Calculations on scandium on the niobium site in 2H-niobium diselenide (25% Sc doping) with rVV10 yield an average DOS within approximately ±0.4 eV of the Fermi level of 0.806 states/eV per atom.
Calculations on In1 Li2 Ni1 (F-43m, No. 216) with TPSS yield an average DOS within approximately ±0.4 eV of the Fermi level of 0.457 states/eV per atom.